RPBE on rescaled r²SCAN geometries run on C2 Si1 Ti3 (#194), interstitial O diffusion, in its equilibrium configuration O kicks out a host C atom and occupies its site (remark: not checked against measurements; the lowest interstitial has a host atom off its site, which may take a high barrier to reach; reaching this path from the most stable site may cost more) finished: E_m in the (001) plane (w/o ZPE) = 1.08 eV, migration energy E_m within the (001) plane including r2SCAN ZPE = 1.05 eV
r2SCAN run on Si2 Ta1 (#180), interstitial O diffusion (remark: not checked against measurements; reaching this path from the most stable site may cost more; by separate channels that join only at a higher energy) finished: E_m in the (001) plane (w/o ZPE) = 0.46 eV, E_m in the (001) plane (incl. ZPE) = 0.45 eV